formula  space group  case  functional  result
cubic RuAsSe  P213, no. 198  -  r2SCAN meta-GGA  energy of formation -0.27 eV/atom
tetragonal CoMn2O6  P42/mnm, no. 136  share: 10  HSE06 with 10% exact exchange  band gap by HSE06 with 10% exact exchange 0.51 eV
Lu3Mn2CoSi3  P4/nmm  -  r2SCAN meta-GGA  largest atomic moment 3.39 μB; magnetisation 0.00 T; size of the spin polarisation at Fermi level 0.0 %; lead of parallel spins over the best other order -109.6 meV per magnetic atom
tetragonal Cs5SbI2  P4/mmm, no. 123  -  HSE06 hybrid DFT  calculated band gap 0.47 eV